formula	space group	system	theory	remark	calculated band gap [eV]
Mg₂Hg₂S₃Se	No. 166	-	PBEsol	-	0.0
Hf3Ta3Si4	Amm2	+2% uniaxial strain along [100], other dimensions held	OFR2	-	0.0
NbMo	No. 221	-3% axial strain along [110] at fixed cross-section	PBEsol	-	0.0
HfOSe	No. 129	-2.25% (110) biaxial strain	LDA	-	0.7
MnIr3	I4/mmm	spins 120° spiral	HSE06	-	0.0
GaAl2P3	P3m1	-0.8% uniaxial strain along [0001]	GW (G0W0 from PBE)	-	2.2
InGaPSb	P2221	+3% biaxial strain in the (001) plane	HSE06	doubtful: the run may have ended in a false, metastable or unconverged electronic or spin state	0.0
In6AlAs7	R3m	-	PBEsol	-	0.0
Mg3HgSe2Te2	Amm2	-	HSE06	-	1.7
Mn₄Bi₃	No. 12	-	HSE06	-	0.0
Ga₅Al₃Se₅S₃	No. 156	+0.75% [11̄00] uniaxial strain	r2SCAN+D3(BJ)	-	1.3
Mn₂Pt₅Co	No. 156	(0001) plane strained biaxially by +3%, remaining dimensions unchanged	PBEsol	-	0.0